formula	symmetry	case	theory	remark	E_vac − E_CBM [eV]	experimental value
CsCl-type CsI	Pm-3m	(110) surface, 9.9 Å film	revPBE+D3	-	1.4	CsI (Pm-3m): electron affinity 0.1 eV
NbSeSBr₂	P-1, No. 2	free-standing 2D crystal, 1L nanosheet	PBE+D3(BJ)	-	3.8	-
α-quartz GeO2	P3221	(0001) surface, 7.6 Å film	PBE0@PBE	-	4.7	-
B-tantala (001) surface	C2/c, No. 15	13.4 Å thick film	r²SCAN	-	5.5	Ta2O5 (phase not stated): electron affinity 3.2 eV
wurtzite mercuric sulfide (11-20) surface	-	10.4 Å thick film	rSCAN	doubtful: the cells may differ in a second way, such as a distortion that only some of them made, so their differences needn't come from the stated change	4.3	-
ordered Sb₂S₁.₅Te₁.₅ (010) surface	C2/m, No. 12	8.2 Å thick film	PBEsol	-	3.9	-
theta-aluminum oxide (100) surface	-	17.4 Å thick film	PBEsol	-	2.7	Al2O3 (phase not stated): electron affinity 1 eV
In₃NPSb (11-20) surface	P3m1, No. 156	8.1 Å thick film	PBEsol	-	4.4	-
InCu₃O₂ (100) surface	P2, No. 3	4.6 Å thick film	PBE	-	3.5	-
β-Si3N4	P63/m	(0001) surface, 4.4 Å film	HSE06@PBE	-	4.1	Si3N4 (amorphous): electron affinity 2.1 eV
rubidium sulphide	-	(111)-cut slab, thickness ≈ 9 Å, Cs substituted for the outermost Rb	PBE	-	1.0	-
CsBSe₃ (001) surface	P2₁/c, No. 14	8.9 Å thick film	PBE	-	2.8	-
BiSbTe₃	P2/m, No. 10	free-standing 2D crystal, 1L nanosheet	HSE06	-	4.2	-
vacancy-ordered double perovskite K2PtBr6	Fm-3m	(111) surface, 12.2 Å film	r²SCAN+rVV10	-	5.0	-
zirconium dioxide (100) surface	Pca2₁, No. 29	13.1 Å thick film	optB88-vdW	-	3.7	ZrO2 (phase not stated): electron affinity 2.4 eV
silver(I) chloride	-	(001)-cut slab, thickness ≈ 11 Å, Na substituted for the outermost Ag	vdW-DF-cx	-	3.0	-
In4GaP4As	Cm	(010) surface, 8.2 Å film	SCAN	-	3.9	-
Bi₂Sb₂SeTe₅	Pm, No. 6	free-standing 2D crystal, 2-layer-thick film	LDA	-	4.7	-
BaPbSSe (11-20) surface	R3m, No. 160	9.0 Å thick film	PBE	-	2.2	-
titania (10-11) surface	P3₁21, No. 152	3.9 Å thick film	PBE	-	4.8	TiO2 (phase not stated): electron affinity 4 eV
Si₃Ge₂Sn (11-20) surface	P3m1, No. 156	6.0 Å thick hydrogen-passivated film	HSE03	-	3.1	-
ZnGeBr₆	R3, No. 146	free-standing 2D crystal, 1L nanosheet	PBEsol+D3	-	5.5	-
PtSSe	P3m1, No. 156	free-standing 2D crystal, 2-layer-thick film	PBEsol	doubtful	4.3	-
Sn₂Ge₂SeS₇	-	free-standing 2D crystal	PBE+D3+SOC	doubtful	5.5	-